Computed values

* diamond cubic Si (Fd-3m), Sn on Si's site next to interstitial Ni, charge +1, spin 1/2, about Cs symmetry, nucleus: Si with 4 Si at 2.34 to 2.36 Å, 4.57 Å from the atom with the most spin, mean of 2 alike: HSE06 (remark: sensitive to the k-mesh) net spin on the atom (in its Voronoi cell) 0.020 electrons, net s spin on the atom (in its PAW sphere) 0.001 electrons, net p spin on the atom (in its PAW sphere) 0.008 electrons, net d spin on the atom (in its PAW sphere) 0.001 electrons
* polar orthorhombic hafnium oxide (Pca2₁), Ta_Hf center, charge -2, spin 1/2, about C1 symmetry, nucleus: Hf with 7 O at 2.07 to 2.21 Å, 3.51 Å from the atom with the most spin: PBEsol on HSE06 geometries (remark: this charge is never the stable one; the electron may be partly the host's own) net spin on the atom (in its Voronoi cell) 0.006 electrons
* rutile tin dioxide (P4₂/mnm), Hᵢ-In_Sn complex, charge +1, spin 1/2, about C1 symmetry, nucleus: Sn with 6 O at 2.00 to 2.17 Å, 2.17 Å from the atom with the most spin: HSE06 net spin on the atom (in its Voronoi cell) -0.006 electrons, net s spin on the atom (in its PAW sphere) -0.003 electrons, net p spin on the atom (in its PAW sphere) -0.006 electrons, net d spin on the atom (in its PAW sphere) -0.003 electrons, net f spin on the atom (in its PAW sphere) 0.001 electrons
* 4H-silicon carbide (P6₃mc), Be_Si-Be_Si complex, 4H polytype, charge -1, spin 1/2, on the hexagonal site of Si and the hexagonal site of Si, about C1 symmetry, nucleus: C with 1 Be at 1.80 Å and 3 Si at 1.84 to 1.86 Å, 3.21 Å from the atom with the most spin: r2SCAN on HSE06 geometries net spin on the atom (in its Voronoi cell) 0.068 electrons
* hexagonal La2O3 (P-3m1), Si on La's site next to a vacancy of O, charge 0, spin 1/2, on the O site with 4 La at a mean 2.39 Å, about Cs symmetry, nucleus: La with 6 O at 2.33 to 2.83 Å, 3.87 Å from the atom with the most spin: HSE06 (remark: this charge is never the stable one) net spin on the atom (in its Voronoi cell) 0.158 electrons, net s spin on the atom (in its PAW sphere) 0.004 electrons, net p spin on the atom (in its PAW sphere) 0.005 electrons, net d spin on the atom (in its PAW sphere) 0.056 electrons, net f spin on the atom (in its PAW sphere) 0.007 electrons
* beta-silicon nitride (P6₃/m), Oᵢ-Hf_Si complex, charge -1, spin 1/2, about C1 symmetry, nucleus: Hf with 4 N at 1.99 to 2.08 Å and 1 O at 2.04 Å, part of the defect, 2.04 Å from the atom with the most spin: HSE06 (remark: this charge is never the stable one) net spin on the atom (in its Voronoi cell) -0.013 electrons, net s spin on the atom (in its PAW sphere) -0.001 electrons, net d spin on the atom (in its PAW sphere) -0.013 electrons
* ordered Hf₀.₅Zr₀.₅O₂ (Pc), Ta_Hf-Al_Hf complex, polar orthorhombic phase, Hf and Zr in alternate (001) planes, charge -1, spin 1/2, about C1 symmetry, nucleus: Zr with 7 O at 2.08 to 2.29 Å, 3.39 Å from the atom with the most spin: PBEsol on HSE06 geometries net spin on the atom (in its Voronoi cell) 0.024 electrons
* rutile titanium dioxide, Pt_Ti center, charge +1, spin 1/2, about C1 symmetry, nucleus: Pt with 6 O at 1.90 to 1.99 Å, part of the defect, 1.9 Å from the atom with the most spin: HSE06 net spin on the atom (in its Voronoi cell) 0.297 electrons, net d spin on the atom (in its PAW sphere) 0.295 electrons
* baddeleyite (zirconia), Ti_Zr-Hf_Zr complex, charge -2, spin 1, about C1 symmetry, nucleus: Zr with 7 O at 1.98 to 2.32 Å, 3.93 Å from the atom with the most spin: DD-PBE0 on HSE06 geometries net spin on the atom (in its Voronoi cell) 0.020 electrons
* α-Al2O3 (R-3c), Mo on Al's site, charge -1, spin 1, about C3 symmetry, nucleus: Mo with 6 O at 2.10 to 2.12 Å, part of the defect and with the most spin: PBEsol on HSE06 geometries net spin on the atom (in its Voronoi cell) 1.532 electrons
* indium phosphide (InP), Hᵢ-N_P complex, charge 0, spin 1/2, about C3v symmetry, nucleus: In with 4 P at 2.55 to 2.56 Å, 4.07 Å from the atom with the most spin, mean of 3 alike: HSE06 net spin on the atom (in its Voronoi cell) 0.019 electrons, net s spin on the atom (in its PAW sphere) 0.006 electrons, net p spin on the atom (in its PAW sphere) 0.009 electrons, net d spin on the atom (in its PAW sphere) 0.004 electrons
* bixbyite In2O3 (Ia-3), Zr on In's site next to interstitial O, charge 0, spin 1/2, on the In site with 6 O at a mean 2.19 Å, about C1 symmetry, nucleus: O with 3 In at 2.11 to 2.23 Å and 1 Zr at 2.18 Å, 2.49 Å from the atom with the most spin: r2SCAN on HSE06 geometries (remark: this charge is never the stable one) net spin on the atom (in its Voronoi cell) 0.027 electrons
* zinc blende Si₀.₅Ge₀.₅ (F4̄3m), Zn_Si center, an ordered alloy, charge -1, spin 1/2, about Cs symmetry, nucleus: Ge with 4 Si at 2.40 to 2.41 Å, 3.89 Å from the atom with the most spin, mean of 2 alike: PBEsol on HSE06 geometries (remark: probably depends on the cell's size) net spin on the atom (in its Voronoi cell) 0.023 electrons
* gallium phosphide (GaP), Si_Ga-N_P complex, charge 0, spin 1/2, about Cs symmetry, nucleus: P with 4 Ga at 2.36 to 2.38 Å, 6.13 Å from the atom with the most spin, mean of 2 alike: DD-PBE0 on HSE06 geometries (remark: probably depends on the cell's size) net spin on the atom (in its Voronoi cell) 0.014 electrons
* cubic diamond (carbon), Tc_C center, charge +1, spin 1, about Td symmetry, nucleus: Tc with 12 C at 1.84 to 2.58 Å, part of the defect and with the most spin: DD-PBE0 on HSE06 geometries net spin on the atom (in its Voronoi cell) 1.550 electrons
* tetragonal strontium titanate (I4/mcm), Ru_Ti center, charge +1, spin 3/2, about C1 symmetry, nucleus: Ru with 6 O at 1.90 to 1.96 Å, part of the defect and with the most spin: r2SCAN on HSE06 geometries (remark: some of the distortion may be the host's own) net spin on the atom (in its Voronoi cell) 1.910 electrons
* wurtzite GaN (P63mc), Mg on Ga's site next to Mn on Ga's site, charge -1, spin 2, about Cs symmetry, nucleus: Mn with 4 N at 1.89 to 2.02 Å, part of the defect and with the most spin: DD-PBE0 on HSE06 geometries net spin on the atom (in its Voronoi cell) 3.757 electrons
* diamond-cubic Ge (Fd-3m), P on Ge's site next to a vacancy of Ge, at the measured lattice, charge 0, spin 1/2, about Cs symmetry, nucleus: P with 3 Ge at 2.38 Å, part of the defect, 3.75 Å from the atom with the most spin: PBEsol on HSE06 geometries (remark: probably depends on the cell's size; sensitive to the k-mesh) net spin on the atom (in its Voronoi cell) 0.006 electrons
* aluminum nitride (AlN), V_N-Mg_Al complex, charge -1, spin 1/2, about Cs symmetry, nucleus: Al with 3 N at 1.90 Å, with the most spin: DD-PBE0 on HSE06 geometries net spin on the atom (in its Voronoi cell) 0.275 electrons
* rutile germanium dioxide, V_Ge-As_Ge complex, charge -2, spin 1/2, about C1 symmetry, nucleus: O with 2 Ge at 1.77 Å, 2.78 Å from the atom with the most spin: r2SCAN on HSE06 geometries net spin on the atom (in its Voronoi cell) 0.030 electrons
* gallium arsenide (GaAs), Si_As-O_As complex, charge -1, spin 1/2, about C1 symmetry, nucleus: Ga with 3 As at 2.46 to 2.47 Å, with the most spin: DD-PBE0 on HSE06 geometries (remark: this charge is never the stable one) net spin on the atom (in its Voronoi cell) 0.349 electrons
* sinoite (disilicon dinitride oxide), Ni_Si center, charge +1, spin 5/2, about C1 symmetry, nucleus: Ni with 1 O at 1.75 Å and 3 N at 1.85 to 1.89 Å, part of the defect and with the most spin: PBEsol on HSE06 geometries net spin on the atom (in its Voronoi cell) 1.896 electrons
* zircon (ZrSiO₄), V_Si-F_O complex, charge 0, spin 1/2, about Cs symmetry, nucleus: Si with 4 O at 1.62 to 1.64 Å, 4.33 Å from the atom with the most spin, mean of 2 alike: DD-PBE0 on HSE06 geometries net spin on the atom (in its Voronoi cell) 0.000 electrons
* alpha-quartz silica, Re_Si center, charge +1, spin 1, about C2 symmetry, nucleus: Re with 4 O at 1.82 to 1.83 Å, part of the defect and with the most spin: r2SCAN on HSE06 geometries net spin on the atom (in its Voronoi cell) 1.327 electrons